Calculated properties

InGaZnO4 in a low-density amorphous state at 5.53 g/cm³, O atom (bonded to 1 In, 1 Ga and 1 Zn; 2.92 Å from the defect) at an O vacancy holding one H (charge +1; as H on metal; the missing O was bonded to 1 In, 2 Ga and 1 Zn; nearest metals Ga at 1.7 Å, In at 2.5 Å, Ga at 2.6 Å, Zn at 2.7 Å and Ga at 3.4 Å) | r2SCAN (remark: such values missed their lab check; a learned potential made the glass; the sign means little, as η is near 1) | ¹⁷O QCC (C_Q): 4.36 MHz | asymmetry parameter of the nuclear quadrupole interaction: 0.98